bare tungsten(110), dimethylbis(methylcyclopentadienyl)hafnium adsorbed on a full inhibitor layer of butanethiol (bound by BuSH → C4H9S* + ½ H2; 6.1 per nm²), less one molecule per cell,, slab cell with a surface area of 1.48 nm² by r²SCAN+rVV10 (remark: the reference layer relaxed to a lower form) -> interatomic distance of the closest molecule–inhibitor hydrogen–hydrogen pair 2.12 Å, vertical distance of the precursor's Hf above the undisturbed layer's highest heavy atom 2.8 Å, total Bader charge of the adsorbed molecule 0.01 e
bare copper(111), tricarbonyl(trimethylenemethane)ruthenium adsorbed on a full inhibitor layer of imidazole (bound by imidazole → C3H3N2* + ½ H2; 6.1 per nm²), slab cell with a surface area of 1.48 nm² by r²SCAN+rVV10 -> interatomic distance of the closest molecule–inhibitor hydrogen–hydrogen pair 2.25 Å, vertical distance of the precursor's Ru above the undisturbed layer's highest heavy atom 3.7 Å, total Bader charge of the adsorbed molecule -0.02 e